Computed values

crystal & symmetry & functional & largest atomic moment [μB] & magnetisation [T] & lead of parallel spins over the best other order [meV per magnetic atom] & experiment \\
\hline
MnS & P-3m1 & r2SCAN+rVV10 & 4.16 & 0.00 & -157.7 & MnS (α, Fm-3m): ordered moment 5 μB (for Mn, 4.2 K) \\